DFT results

Crystal & Space group & System & Theory & Density of states within about 0.4 eV of the Fermi level [states/eV per atom] \\
\hline
YIr$_2$GaSi & P4/nmm, tetragonal & lutetium replacing yttrium, on 1 of 8 sublattice sites & BEEF-vdW & 0.470 \\